When the reaction O-H* + SiH3(NEt2) → O-SiH3* + HNEt2 (first ligand exchange) on amorphous SiO2 with a surface OH concentration of 4.1 per nm² (1.45 nm² cell) is calculated with r²SCAN+rVV10 (remark: one patch of a glass that a learned potential made), the zero-point correction to the activation barrier (from an intermediate) is 0.08 eV, the zero-point correction to E_TS, with the separated reactants as the zero of energy is 0.10 eV, the zero-point vibrational energy (ZPVE) correction to the adsorption energy of the reactant before it reacts is -0.02 eV and the zero-point correction to ΔE_rxn, from the separated reactants to the separated products is 0.01 eV.
We ran r²SCAN+rVV10 on the reaction SiHCl3(g) → SiHCl2* + Cl* (dissociative adsorption) at the two atoms of one dimer (bare Si and bare Si) on otherwise Cl-terminated Si(001)-(2×1) (2.36 nm² cell) and found that its zero-point energy correction to the activation energy from the adsorbed state is -0.01 eV, its zero-point correction to E_TS, with the separated reactants as the zero of energy is 0.01 eV, its zero-point vibrational energy (ZPVE) correction to the adsorption energy of the reactant before it reacts is 0.02 eV and its zero-point vibrational contribution to the energy of reaction, with the separated reactants as the zero of energy and the product as the final state is 0.04 eV.